Simulation summary

## amorphous SiO2 with 4.1 F per nm², C atom (bonded to 3 H and N; one of 2 alike) of intact adsorbed 1,3-dimethylimidazol-2-ylidene, coverage 0.69 per nm²
PBEsol ΔSCF on r2SCAN+rVV10 geometries results
remark: its lab check passed, but had no case like this; one small patch, and a learned potential made the glass; the surface is metastable, as it has a lower form
C 1s BE (vs. E$_{vac}$ of the adsorbate-free surface, one-point calibration to experiment): 292.21 eV

## surface-hydroxylated m-HfO$_2$(001) (7.6 OH_br/nm²), C atom (in C12H29N3Ta; bonded to 2 H, N and C; one of 4 alike) of the adsorbed product of the step O-H* + Ta(NtBu)(NEt2)3 → O-Ta(NtBu)(NEt2)2* + HNEt2, adsorbed at a surface density of 0.95 × 10¹⁴ per cm²
HSE06 ΔSCF on r2SCAN+rVV10 geometries results
remark: its lab check passed, but had no case like this; the product may have lower forms
C 1s BE (vs. E$_{vac}$ of the adsorbate-free surface, one-point calibration to experiment): 290.37 eV